According to r2SCAN+rVV10, Ni3In2Pb5 (space group I4/mmm) (no spin) has a crystal density of 10.93 g/cm^3, an energy of cohesion of 3.46 eV/atom and a density of states at the Fermi level of 0.623 per eV per atom. At the HSE06 level, Cd3Se2Te (space group Fdd2) shows a calculated VBM–CBM gap of 1.44 eV. According to r2SCAN, FeNi7 (space group Fm-3m) has a magnetisation μ_0M computed with the r²SCAN functional of 1.09 T. According to r2SCAN, the B4Ni3PtTa4 (10-2) surface (space group Pm) (no spin) has a surface energy per unit area of 3.17 J m⁻². According to r2SCAN, Cu3O5SbSr (space group P1) has a crystal density of 6.03 g/cm^3, an energy above the convex hull of competing phases of 59 meV/atom, an energy of cohesion of 4.48 eV/atom and a density of states at the Fermi level of 0.02 per eV per atom. At the r2SCAN+DMFT at 600 K with a fixed double counting level, B2 CoAl (space group Pm-3m) (double counting: fixed, bands: r2scan, kelvin: 600) shows a share of the density of states projected onto magnetic ions at the poorer gap edge in dynamical mean-field theory (0 if there is no gap or a wide band sets it) of 0.00 %. According to SCAN, La3Ga2P (space group Cmmm) (remark: the magnetic order is undecided) has a total magnetic moment per atom of 0.07 μB/atom. According to r2SCAN+rVV10, chalcopyrite MgN2Si has a formation enthalpy of -1.39 eV/atom.